Calculated properties

compound	symmetry	case	method	remark	result
the aqueous reaction Br2 + Si(OH)3(SiH3) → SiBr(OH)3 + SiH3Br	-	undissociated molecules at 1 mol/L in pure water, no explicit solvent	r²SCAN-D4/SMD//B3LYP-D4	checked against only a few measurements	reaction free energy at 25 °C -297.7 kJ mol⁻¹
cubic NiAl	No. 221	Ta substituting for Al at the (110) antiphase boundary, R = 1/2[1-11], after in-plane sliding away from the ideal structure	DFT-r2SCAN	-	Q_Bader(Ta), site nearest the fault plane 0.94 e; distance between tantalum and its closest atom, for Ta on the site nearest the fault plane 2.483 Å; Bader charge of Ta far from the fault 1.14 e; shortest bond length of Ta in the bulk-like region away from the fault 2.502 Å; relaxation volume far from the fault 6.9 Å^3
Mo(NMe2)4 adsorbed on hydroxylated anatase TiO2(001), with 4.7 terminal OH per nm²	-	0.78 intact molecules per nm²	r²SCAN+rVV10	the gap nearly closes, so it's sensitive to the cell and method; the real surface's reconstruction is left out	net charge of the adsorbed species by Bader partitioning 0.40 e; shift in the local vacuum level above the surface upon adsorption -1.61 eV
the reaction CHCHCCH2O* → CHCHCCHO* + H* on Ru(10-15)	-	-	harmonic transition-state theory on r²SCAN+rVV10//rev-vdW-DF2	the same calculation in rev-vdW-DF2 missed its lab check on barriers	log10 of the forward rate constant in s⁻¹ at 200 °C 8.1; log10 of the forward rate constant in s⁻¹ at 300 °C 9.1; log10 of the forward rate constant in s⁻¹ at 400 °C 9.8; 300 °C reverse rate constant per site at unit coverages, log10(k/s⁻¹) 3.2